Computed values

α-AlF3(01-12) with one added AlF3 unit, ligand transfer F* + TiCl4 → Cl* + TiFCl3, which hands Cl to the added Al atom (originally bonded to 5 F), 1.92 nm² cell
functional: r²SCAN+rVV10
Cl-Al separation at the saddle point (bond formed in the reaction): 2.15 Å
Ti-F separation at the saddle point (bond formed in the reaction): 1.83 Å
Ti-Cl separation at the saddle point (bond broken in the reaction): 2.79 Å
F-Al separation at the saddle point (bond broken in the reaction): 2.25 Å
ω_imag at the TS, lower bound on its absolute value: 70 1/cm